DFT results

Ru$_2$RhCo$_3$Al$_6$ in P1, Ga on the Co site (site 1 of 3), 1 of 9 replaced by r²SCAN (remark: doubtful: the cells may be in different spin or electronic states, so their differences needn't come from the stated change) -> D(E) averaged from about 0.4 eV below to about 0.4 eV above E$_F$ 0.267 states/eV per atom
V$_{11}$Ru in C2/m, Ta on the vanadium site (site 3 of 5), 1 of 22 replaced by r²SCAN -> D(E) averaged from about 0.4 eV below to about 0.4 eV above E$_F$ 1.246 states/eV per atom
Pd2Ge3 in Pnma, Co substituting for Pd (6-fold site), 12.5% Co by r2SCAN+rVV10 -> D(E) averaged from about 0.4 eV below to about 0.4 eV above E$_F$ 0.297 states/eV per atom
TbNiBC in P4/nmm, Fe substituting for Ni, 1 in 8 by HSE06 -> D(E) averaged from about 0.4 eV below to about 0.4 eV above E$_F$ 0.153 states/eV per atom, spin polarization ratio near the Fermi energy 5.72 %, total spin moment per cell 50.2 Bohr magnetons, maximum local spin moment 5.968 Bohr magnetons
Y$_2$Rh$_3$Sn$_5$ in Cmc2$_1$, Cd on the Sn site (site 2 of 5), 10% Cd doping by rev-vdW-DF2 -> D(E) averaged from about 0.4 eV below to about 0.4 eV above E$_F$ 0.514 states/eV per atom
HfAgZn in P4/nmm, neutral Ag-on-Hf antisite, 24 atoms per supercell by optPBE-vdW -> D(E) averaged from about 0.4 eV below to about 0.4 eV above E$_F$ 0.541 states/eV per atom
HfNi$_2$Cu in I4/mmm, Sc on the Hf site, 1 of 8 replaced by r²SCAN -> D(E) averaged from about 0.4 eV below to about 0.4 eV above E$_F$ 0.398 states/eV per atom
Al$_2$C in P6$_3$/mmc, neutral Al-on-C antisite, 54 atoms per supercell by HISS -> D(E) averaged from about 0.4 eV below to about 0.4 eV above E$_F$ 0.113 states/eV per atom
Mn$_4$Co$_8$GaSi$_3$ in R$\bar{3}$m by r²SCAN -> D(E) averaged from about 0.4 eV below to about 0.4 eV above E$_F$ 0.384 states/eV per atom, spin polarization ratio near the Fermi energy 63.33 %, maximum local spin moment 3.094 Bohr magnetons
Y$_8$GaAl$_2$ in P$\bar{1}$, neutral Ga self-interstitial, 33 atoms per supercell by r2SCAN+D3(BJ)-ATM -> D(E) averaged from about 0.4 eV below to about 0.4 eV above E$_F$ 0.892 states/eV per atom
AlB2-type CrB2 in P6/mmm, Sb substituting for Cr, 1 in 8 by GGA-PBEsol -> D(E) averaged from about 0.4 eV below to about 0.4 eV above E$_F$ 0.644 states/eV per atom, spin polarization ratio near the Fermi energy 29.38 %, total spin moment per cell 8.769 Bohr magnetons, maximum local spin moment 1.454 Bohr magnetons
Ge$_3$C$_2$ in I$\bar{4}$m2, neutral C-site vacancy (site 1 of 2), 50 atoms per supercell by GFN1-xTB (tight binding) -> D(E) averaged from about 0.4 eV below to about 0.4 eV above E$_F$ 0.119 states/eV per atom
NbPd$_{14}$Au in P4/mmm, neutral Pd-site vacancy (site 1 of 5), 32 atoms per supercell by HSE03 -> D(E) averaged from about 0.4 eV below to about 0.4 eV above E$_F$ 0.786 states/eV per atom
Cr$_6$IrRh in Pm$\bar{3}$ by r²SCAN -> D(E) averaged from about 0.4 eV below to about 0.4 eV above E$_F$ 1.353 states/eV per atom, ΔH$_{mix}$ relative to Cr$_3$Ir (Pm$\bar{3}$n) and Cr$_3$Rh (Pm$\bar{3}$n) -0.945 meV per atom
Sr$_5$Ag$_3$ in Fmmm, neutral Sr self-interstitial, 32 atoms per supercell by GGA-PBEsol -> D(E) averaged from about 0.4 eV below to about 0.4 eV above E$_F$ 0.737 states/eV per atom
Y$_3$Fe$_2$Ge$_7$ in P2/m by GGA-PBEsol -> D(E) averaged from about 0.4 eV below to about 0.4 eV above E$_F$ 0.569 states/eV per atom